Computed values

Calculations on NbVC (P3m1) with r2SCAN yield a lattice constant a of 3.018 Å, a c of 4.754 Å, a theoretical density of 6.901 g/cc, a ⟨dNN⟩ of 2.092 Å and an average distance between Nb and its 3 nearest neighbours of 2.186 Å. Calculations on I substituting for Te (site 3 of 4) in WV3S4Te4 (P3m1) (6.25% I) with rVV10 yield a lattice constant a of 3.389 Å, a c of 26.45 Å, a doped-site bond distance d_avg, averaged over the 3 nearest neighbours of 2.706 Å and a ΔV_atom/V_atom of 0.240 %. Calculations on an Ag dopant on a Cu site (Ag_Cu) (site 1 of 3) in AuCuSn2 (P312) (Ag doping level: 11.1%) with r2SCAN yield a lattice constant a of 7.371 Å, a c of 5.369 Å, a doped-site bond distance d_avg, averaged over the 8 nearest neighbours of 2.867 Å and a ΔV_atom/V_atom of 1.132 %. Calculations on stishovite (SiO2) with LDA yield a lattice constant a of 4.163 Å, a c of 2.673 Å, a theoretical density of 4.308 g/cc, a ⟨dNN⟩ of 1.760 Å and an average distance between Si and its 6 nearest neighbours of 1.773 Å. As measured, SiO2 (P42/mnm) has a = 4.18, c = 2.66 Å (stishovite, 298 K) and a density of 4.287 g/cm³ (stishovite, X-ray density). With r2SCAN, we obtain for NiAs-type MgTe (P63/mmc) a lattice constant a of 4.208 Å and a c of 6.865 Å. Calculations on Pt3SSe5 (P3m1) with rev-vdW-DF2 yield a lattice constant a of 3.751 Å and a c of 14.89 Å. Calculations on SnSi3C4 (P-43m) with r2SCAN yield a lattice constant a of 4.525 Å. With PBEsol, we obtain for an In dopant on an Au site (In_Au) in YAu4Ag (F-43m) (substitution level 1/16) a lattice constant a of 7.715 Å, a doped-site bond distance d_avg, averaged over the 6 nearest neighbours of 2.716 Å and a ΔV_atom/V_atom of 0.928 %. With PBE, we obtain for a Pb dopant on an In site (Pb_In) in InGaS3 (R3c) (substitution level 1/6) a lattice constant a of 6.483 Å, a c of 17.39 Å, a doped-site bond distance d_avg, averaged over the 6 nearest neighbours of 2.800 Å and a ΔV_atom/V_atom of 1.767 %. Calculations on Ge5SiN8 (I-4) with r2SCAN yield a lattice constant a of 6.768 Å and a c of 6.716 Å. Calculations on bcc K with PBE yield a lattice constant a of 5.239 Å. In experiments on it, a = 5.225 Å. With PBEsol, we obtain for a Zn dopant on an Al site (Zn_Al) in Li3Al2 (R-3m) (Zn doping level: 7.14%) a lattice constant a of 4.423 Å, a c of 13.96 Å, a doped-site bond distance d_avg, averaged over the 14 nearest neighbours of 2.885 Å and a ΔV_atom/V_atom of -0.686 %. Calculations on a Sb dopant on a Mg site (Sb_Mg) in MgZnO2 (P3m1) (doped with 11.1% antimony and biaxially strained by -1% in the (0001) plane) with PBE yield a lattice constant a of 3.267 Å, a c of 5.400 Å, a doped-site bond distance d_avg, averaged over the 4 nearest neighbours of 2.186 Å and a ΔV_atom/V_atom of 2.673 %. With PBEsol, we obtain for Pb4SSe3 (Pmmm) a lattice constant a of 4.274 Å, a unit cell dimension b of 6.074 Å and a c of 8.553 Å. With LDA, we obtain for a W dopant on a vanadium site (W_V) in rutile VO2 (P4_2/mnm) (W doping level: 25%) a lattice constant a of 4.622 Å, a c of 2.733 Å, a doped-site bond distance d_avg, averaged over the 6 nearest neighbours of 1.949 Å and a ΔV_atom/V_atom of 4.298 %. Calculations on ZrCuSi2 (P4/nmm) with PBEsol yield a lattice constant a of 3.682 Å, a c of 8.941 Å, a theoretical density of 5.780 g/cc, a ⟨dNN⟩ of 2.533 Å and a shortest interatomic contact of 2.398 Å. Calculations on TaNb3 (Fm-3m) with PBE yield a lattice constant a of 6.621 Å. With PBE, we obtain for a Cu dopant on a Mn site (Cu_Mn) (next to 4 Ni and 8 Pd) in Mn2Pd3Ni3 (P-4m2) (substitution level 1/8) a lattice constant a of 3.743 Å, a c of 7.576 Å, a doped-site bond distance d_avg, averaged over the 12 nearest neighbours of 2.690 Å and a ΔV_atom/V_atom of -0.334 %. With PBE+D3(BJ), we obtain for a Bi dopant on a Se site (Bi_Se) in W2S3Se (Pmn2_1) (substitution level 1/4) a lattice constant a of 3.174 Å, a unit cell dimension b of 12.71 Å, a c of 5.521 Å, a doped-site bond distance d_avg, averaged over the 3 nearest neighbours of 2.876 Å and a ΔV_atom/V_atom of 2.741 %. Calculations on MgZn2O3 (P2_1) with PBE yield a lattice constant a of 3.297 Å, a unit cell dimension b of 5.264 Å and a c of 8.677 Å. Calculations on an O dopant on a N site (O_N) (site 2 of 3) in Ti3NbCN3 (R3m) (O doping level: 16.7%) with PBE yield a lattice constant a of 3.056 Å, a c of 30.00 Å, a doped-site bond distance d_avg, averaged over the 6 nearest neighbours of 2.217 Å and a ΔV_atom/V_atom of 0.607 %. Calculations on Sn4GeSi3 (Pmm2) with PBE yield a lattice constant a of 4.272 Å, a unit cell dimension b of 4.327 Å and a c of 12.24 Å. Calculations on wurtzite H4NF with r2SCAN yield a lattice constant a of 4.414 Å and a c of 7.128 Å. Experimentally, it has a = 4.439, c = 7.163 Å (wurtzite, X-ray diffraction). Calculations on Sc5InN6 (C2/m) with PBEsol yield a lattice constant a of 10.52 Å, a unit cell dimension b of 3.186 Å, a c of 9.003 Å, a theoretical density of 5.156 g/cc, a ⟨dNN⟩ of 2.214 Å and a β (conventional cell) of 115.3 °.